Calculated properties

GGA-PBEsol gives Al5B2P2As5 [R3m, no. 160] (+2% biaxial strain in the (0001) plane) an E_strain of 8.048 meV atom⁻¹ and an average in-plane normal stress (+ tensile, − compressive) of 3.219 GPa.